First-principles data

At the r²SCAN level, Y3Sc3OsTe2 in P-62m shows a formation energy of -0.9 eV/atom.
At the r²SCAN+rVV10 level, TaO2Br in Cmcm (remark: or more) shows an electron mass in the heaviest direction of 50 mₑ.